Relaxed structures from a DFT study of N on O's site next to Zn on Ga's site in Ga2O3 (C2/m); at a 4-fold site of Ga and a 3-fold site of O

They can include metastable forms, forms that only their symmetry keeps from distorting, and reference structures, such as a clean host or a free molecule. Many lattices were held, and may come from another functional. Learned potentials proposed many of the starting structures, and made any amorphous part.

A supercell with the defect (31 Ga, 1 N, 47 O and 1 Zn atoms, charge +2, net moment 2 μB), relaxed in r2SCAN:
80
Lattice="-7.5171 -1.5199 5.6388 -6.1283 7.5996 -0.0022 -4.7395 -7.5996 -5.6432" pbc="T T T"
O -8.867 -2.999 -5.227
Ga -6.947 -6.054 -4.55
Ga -6.94 -3.013 -4.514
O -5.032 -6.049 -4.296
O -11.189 -1.486 -4.288
Ga -10.226 -3.016 -3.955
Ga -10.16 0.025 -4.005
Ga -3.993 -4.557 -3.936
O -7.343 -7.574 -3.449
O -7.342 -4.559 -3.398
O -7.34 -1.515 -3.417
O -9.657 -0.002 -2.25
O -9.682 -6.079 -2.231
O -9.71 -3.05 -2.217
O -3.574 -1.493 -2.181
O -9.641 3.007 -2.17
Ga -12.999 -3.046 -1.665
Ga -6.764 -1.536 -1.697
Ga -12.974 -0.002 -1.67
Ga -6.828 1.526 -1.675
Ga -6.827 -4.578 -1.634
O -11.967 -4.573 -1.458
O -5.797 -3.067 -1.376
O -11.984 -1.528 -1.401
O -5.796 0.022 -1.376
O -11.951 1.501 -1.372
O -5.809 3.041 -1.395
Ga -10.038 -4.557 -1.059
Ga -3.917 -3.064 -1.078
Ga -10.059 -1.53 -1.102
Ga -10.046 1.477 -1.055
Ga -10.008 -7.593 -1.048
Ga -3.974 -0.144 -0.874
O -8.177 -4.563 -0.359
O -8.112 -1.589 -0.421
O -2.083 0.067 -0.404
O -8.149 4.618 -0.412
O -14.296 -3.064 -0.334
O -14.281 0.009 -0.34
O -8.104 1.527 -0.253
O -10.114 -0.026 0.239
O -4.127 1.536 0.242
O -10.243 -6.081 0.324
O -10.232 -3.035 0.323
O -16.338 -1.509 0.341
O -4.103 -1.56 0.417
O -10.171 2.99 0.405
Ga -8.282 -0.167 0.868
Ga -8.281 3.184 0.859
Ga -8.344 -3.092 1.017
Ga -14.461 -1.517 1.066
Ga -14.476 1.521 1.05
Ga -8.335 6.103 1.088
O -12.528 -4.574 1.383
O -6.434 -3.045 1.381
O -12.604 -1.564 1.442
Zn -11.652 0.018 1.354
O -6.455 0.011 1.401
O -12.622 1.605 1.412
O -6.463 3.028 1.384
Ga -5.428 1.525 1.649
Ga -11.542 -3.02 1.656
Ga -5.468 -1.534 1.715
Ga -11.556 3.044 1.689
O -8.79 -4.559 2.196
O -8.686 -1.55 2.154
O -14.873 0.007 2.219
O -8.676 4.531 2.18
O -9.234 1.099 2.663
N -10.354 0.572 2.97
O -11.023 6.094 3.441
O -11.082 3.087 3.48
Ga -8.242 -1.541 3.935
Ga -14.315 3.058 3.91
O -7.191 -0.046 4.24
Ga -8.115 1.486 4.34
O -13.345 4.573 4.254
Ga -11.435 4.616 4.621
Ga -11.494 1.688 4.735
O -9.601 1.543 5.389

A supercell with the defect (31 Ga, 1 N, 47 O and 1 Zn atoms, charge +2, net moment 2 μB), relaxed in HSE06:
80
Lattice="-7.5171 -1.5199 5.6388 -6.1283 7.5996 -0.0022 -4.7395 -7.5996 -5.6432" pbc="T T T"
O -8.872 -2.999 -5.207
Ga -6.948 -6.051 -4.544
Ga -6.936 -3.014 -4.505
O -5.03 -6.05 -4.302
O -11.19 -1.488 -4.296
Ga -10.241 -3.018 -3.952
Ga -10.168 0.021 -4.017
Ga -3.998 -4.561 -3.94
O -7.322 -7.572 -3.447
O -7.317 -4.559 -3.389
O -7.313 -1.517 -3.414
O -9.682 -0.006 -2.264
O -9.708 -6.076 -2.233
O -9.741 -3.05 -2.216
O -3.597 -1.499 -2.18
O -9.663 3.001 -2.175
Ga -12.995 -3.049 -1.661
Ga -6.751 -1.537 -1.696
Ga -12.972 -0.002 -1.669
Ga -6.813 1.526 -1.673
Ga -6.82 -4.579 -1.625
O -11.975 -4.575 -1.438
O -5.798 -3.068 -1.368
O -11.992 -1.528 -1.4
O -5.789 0.022 -1.376
O -11.955 1.498 -1.368
O -5.814 3.046 -1.39
Ga -10.04 -4.555 -1.057
Ga -3.918 -3.07 -1.088
Ga -10.063 -1.53 -1.11
Ga -10.046 1.47 -1.066
Ga -10.011 -7.589 -1.048
Ga -3.975 -0.155 -0.862
O -8.181 -4.56 -0.367
O -8.107 -1.59 -0.437
O -14.284 0.009 -0.351
O -2.091 0.071 -0.416
O -8.154 4.613 -0.423
O -14.303 -3.068 -0.346
O -8.099 1.527 -0.267
O -14.347 -6.055 -0.249
O -10.101 -0.027 0.228
O -10.238 -6.082 0.336
O -10.227 -3.034 0.335
O -16.335 -1.511 0.348
O -4.132 1.54 0.255
O -4.099 -1.556 0.43
O -10.166 2.989 0.415
Ga -8.273 -0.178 0.847
Ga -8.281 3.19 0.847
Ga -8.339 -3.094 1.02
Ga -14.456 -1.52 1.068
Ga -14.47 1.521 1.055
Ga -8.336 6.102 1.098
Zn -11.664 0.016 1.315
O -12.522 -4.577 1.384
O -6.424 -3.048 1.38
O -12.602 -1.575 1.427
O -6.452 0.009 1.391
O -12.619 1.611 1.401
O -6.469 3.027 1.383
Ga -11.546 -3.023 1.655
Ga -5.476 -1.534 1.713
Ga -5.443 1.525 1.65
Ga -11.557 3.041 1.692
O -8.657 -1.546 2.149
O -8.765 -4.559 2.2
O -14.844 0.005 2.222
O -8.654 4.532 2.182
O -9.228 1.111 2.673
N -10.326 0.576 2.969
O -11.053 6.1 3.439
O -11.114 3.084 3.487
Ga -8.241 -1.531 3.934
Ga -14.31 3.064 3.913
O -7.2 -0.038 4.252
O -13.355 4.581 4.257
Ga -8.115 1.489 4.365
Ga -11.439 4.622 4.616
Ga -11.508 1.703 4.759

A supercell with the defect (31 Ga, 1 N, 47 O and 1 Zn atoms, charge +2, net moment 2 μB), relaxed in PBEsol:
80
Lattice="-7.5171 -1.5199 5.6388 -6.1283 7.5996 -0.0022 -4.7395 -7.5996 -5.6432" pbc="T T T"
O -8.867 -3.005 -5.238
Ga -6.952 -6.052 -4.534
Ga -6.943 -3.014 -4.507
O -5.029 -6.046 -4.303
O -11.183 -1.485 -4.292
Ga -10.224 -3.017 -3.961
Ga -10.159 0.027 -4.006
Ga -3.992 -4.555 -3.934
O -7.346 -7.574 -3.442
O -7.352 -4.555 -3.389
O -7.343 -1.511 -3.418
O -9.676 -6.078 -2.235
O -9.708 -3.049 -2.222
O -3.568 -1.489 -2.186
O -9.657 0 -2.249
O -9.633 3.008 -2.17
Ga -13.003 -3.052 -1.671
Ga -6.759 -1.533 -1.699
Ga -12.968 -0.004 -1.663
Ga -6.826 1.528 -1.677
Ga -6.825 -4.576 -1.63
O -11.971 -4.581 -1.474
O -5.797 -3.065 -1.378
O -11.988 -1.535 -1.405
O -5.794 0.025 -1.38
O -11.952 1.503 -1.378
O -5.812 3.043 -1.399
Ga -10.005 -7.593 -1.055
Ga -10.039 -4.556 -1.067
Ga -3.915 -3.058 -1.087
Ga -10.067 -1.531 -1.108
Ga -10.051 1.479 -1.055
Ga -3.969 -0.137 -0.878
O -8.178 -4.563 -0.358
O -8.113 -1.591 -0.428
O -2.078 0.069 -0.399
O -8.148 4.622 -0.417
O -14.294 -3.063 -0.334
O -14.282 0.009 -0.34
O -8.104 1.525 -0.253
O -14.339 -6.053 -0.233
O -10.118 -0.025 0.246
O -4.127 1.534 0.249
O -10.245 -6.08 0.32
O -10.233 -3.035 0.319
O -16.337 -1.509 0.339
O -4.101 -1.557 0.413
O -10.17 2.987 0.405
Ga -8.281 -0.174 0.859
Ga -8.278 3.191 0.852
Ga -8.344 -3.093 1.019
Ga -14.454 -1.516 1.065
Ga -14.473 1.519 1.051
Ga -8.331 6.108 1.091
O -12.525 -4.572 1.378
O -6.431 -3.043 1.376
O -12.596 -1.553 1.435
Zn -11.626 0.022 1.412
O -6.457 0.009 1.399
O -12.616 1.603 1.399
O -6.463 3.029 1.38
Ga -5.435 1.525 1.649
Ga -11.545 -3.017 1.652
Ga -5.467 -1.532 1.713
Ga -11.558 3.046 1.687
O -8.796 -4.561 2.194
O -8.694 -1.549 2.15
O -14.879 0.006 2.219
O -8.681 4.534 2.174
O -9.299 1.05 2.725
N -10.431 0.557 3.023
O -11.017 6.094 3.438
O -11.071 3.095 3.473
Ga -8.244 -1.538 3.931
Ga -14.312 3.059 3.905
O -7.188 -0.046 4.227
O -13.348 4.576 4.248
Ga -8.107 1.481 4.38
Ga -11.437 4.616 4.618
Ga -11.487 1.676 4.713

A supercell with the defect (31 Ga, 1 N, 47 O and 1 Zn atoms, charge +2, net moment 2 μB), relaxed in RPBE:
80
Lattice="-7.5171 -1.5199 5.6388 -6.1283 7.5996 -0.0022 -4.7395 -7.5996 -5.6432" pbc="T T T"
O -8.874 -3.003 -5.253
Ga -6.956 -6.055 -4.536
Ga -6.952 -3.013 -4.501
O -5.031 -6.044 -4.295
O -11.189 -1.481 -4.279
Ga -10.217 -3.015 -3.961
Ga -10.152 0.029 -3.998
Ga -3.979 -4.555 -3.924
O -7.391 -7.575 -3.442
O -7.397 -4.558 -3.392
O -7.399 -1.514 -3.408
O -9.622 -6.08 -2.243
O -9.653 -3.045 -2.231
O -3.518 -1.483 -2.193
O -9.61 0.004 -2.248
O -9.587 3.009 -2.167
Ga -13.011 -3.051 -1.67
Ga -6.769 -1.532 -1.7
Ga -12.974 -0.005 -1.671
Ga -6.844 1.528 -1.678
Ga -6.831 -4.576 -1.64
O -11.955 -4.574 -1.506
O -5.79 -3.065 -1.396
O -11.982 -1.534 -1.411
O -5.797 0.028 -1.387
O -11.947 1.504 -1.39
O -5.81 3.04 -1.412
Ga -9.991 -7.597 -1.065
Ga -10.027 -4.554 -1.08
Ga -3.906 -3.055 -1.084
Ga -10.055 -1.529 -1.112
Ga -10.045 1.481 -1.052
Ga -3.964 -0.128 -0.9
O -8.106 -1.59 -0.409
O -2.069 0.072 -0.39
O -8.136 4.624 -0.398
O -8.167 -4.565 -0.348
O -14.282 -3.065 -0.317
O -14.267 0.008 -0.325
O -14.326 -6.054 -0.241
O -8.099 1.524 -0.232
O -10.132 -0.026 0.247
O -4.132 1.537 0.227
O -10.26 -6.08 0.303
O -10.246 -3.036 0.304
O -16.347 -1.508 0.328
O -4.113 -1.56 0.397
O -10.182 2.986 0.397
Ga -8.291 -0.163 0.886
Ga -8.286 3.18 0.879
Ga -8.356 -3.089 1.025
Ga -14.468 -1.518 1.076
Ga -14.485 1.521 1.057
Ga -8.341 6.105 1.092
O -12.53 -4.576 1.383
O -6.442 -3.039 1.388
Zn -11.642 0.015 1.416
O -6.459 0.011 1.418
O -12.63 1.607 1.433
O -6.464 3.029 1.395
O -12.614 -1.564 1.478
Ga -5.421 1.525 1.647
Ga -11.537 -3.021 1.654
Ga -5.459 -1.531 1.718
Ga -11.556 3.05 1.689
O -8.852 -4.559 2.199
O -8.749 -1.55 2.162
O -14.932 0.009 2.223
O -8.731 4.53 2.183
O -9.276 1.083 2.687
N -10.388 0.544 3.019
O -10.958 6.087 3.431
O -11.021 3.094 3.464
Ga -8.249 -1.544 3.932
Ga -14.323 3.056 3.9
O -7.174 -0.053 4.201
O -13.339 4.57 4.234
Ga -8.084 1.483 4.38
Ga -11.428 4.611 4.612
Ga -11.479 1.673 4.695
